Simulation summary

We ran r²SCAN on tetragonal Ru4Zr5Sc (space group P4/mmm, no. 123) and found that its shear modulus G is 66.7 GPa, its tensile modulus is 171 GPa, its Poisson's ratio is 0.28, its crystal density is 8.06 g/cc, its B is 123 GPa and its universal elastic anisotropy (A_U) is 0.59.